PET-MAD-S 1.6+D3(BJ) (machine-learned potential) predicts that a Mg(Zn) center (site 1 of 5) in Hg1 S3 Se3 Zn5 (P3m1) (1 in every 15 substituted) has a substitutional energy of -1.1 eV.

DFT (PBE) gives a Ge(Si) center (site 4 of 4) in ordered W0.75Mo0.25Si2 (P2/m) (1 in every 16 substituted) a substitutional energy of 0.7 eV.

r2SCAN meta-GGA gives a Ga(Ge) center (4-fold site) in Ge3 La1 Rh1 (I4mm) (1 in every 15 substituted) a substitutional energy of -0.1 eV.

r2SCAN meta-GGA predicts that an Au(Pt) center in Al2 Pt1 Ru1 (Fm-3m) (1 in every 8 substituted) has a substitutional energy of 2.3 eV.